First-principles data

uranous-uranic oxide (P6̄2m, No. 189) / rVV10+U (remark: doubtful) / relative energy vs. the Cmmm polymorph -2.76 meV/atom